First-principles data

[r²SCAN's bands with HSE06's correction to the gap (with spin-orbit coupling)] InY₃Sb₄O₁₆ [P2], temperature: 300, carriers: electrons, doping: 19: computed E_g (with SOC) = 4.05 eV